The band of the antisymmetric Hf-Cl stretch of Cl bonded to Hf (mixed with the skeletal bend at Hf bonded to two Cl and three O; 2 modes per cell) at the reacting site after the step O-HfCl3* + iPrOH → O-HfCl2(OiPr)* + HCl (earlier: HfCl4 binds at O-H and loses Cl as HCl) on α-cristobalite SiO2(101) with 4.9 single silanols per nm² (1.6 nm² cell) was studied in r2SCAN+rVV10 (remark: such values missed their lab check in r2SCAN+rVV10; the product may have lower forms; less sure, as it couples to atoms that were held), where its harmonic wavenumber (intensity-weighted mean) equals 345 cm-1 and its harmonic wavenumber with D in place of H equals 335 cm-1.
The band of the scissor of CH2 bonded to C and Si (one mode per cell) at the reacting site after the step O-H* + Si(nPr)Cl3 → O-Si(nPr)Cl2* + HCl on hydroxylated m-HfO<sub>2</sub>(-111) surface (OH coverage: 2.3 nm⁻² terminal, 2.3 nm⁻² bridging) (1.3 nm² surface cell) was studied in r2SCAN+rVV10 (remark: such values missed their lab check in r2SCAN+rVV10; the product may have lower forms), where its harmonic wavenumber equals 1432 cm-1.